First-principles data

oxygen interstitial near the heterointerface of an amorphous HfO2 film on amorphous In2O3, in amorphous In2O3, 6.8 Å away from interface 1, relaxed coordination 1 × In + 2 × O in charge state +2 and 4 × In in charge state -2; HSE (remark: one site in one model; the glass itself may hold the carrier; the defect moves or rebonds away from this site; its depth differs with its charge; this method missed its lab check); E_t − E_v (+2/0), a-In2O3 1.50 eV; trap level (+2/0) below E_C of a-In2O3 0.54 eV; E_t − E_v (+2/0), a-HfO2 1.73 eV; trap level (+2/0) below E_C of a-HfO2 3.82 eV